{"formula": "Cu6Hg3As4S12", "sg": "R3, No. 146", "xc": "DFT (PBEsol)", "remark": "without LO-TO splitting", "highest phonon wavenumber at q = 0 (without LO–TO splitting) [1/cm]": 367}
{"formula": "CPb3", "sg": "P-4m2, No. 115", "case": "under biaxial strain of +3% in the (001) plane", "xc": "rSCAN", "D(E) averaged from about 0.2 eV below to about 0.2 eV above E_F [states/eV per atom]": 0.515, "mean magnitude of the group velocity on the Fermi surface [10⁵ m/s]": 6.761}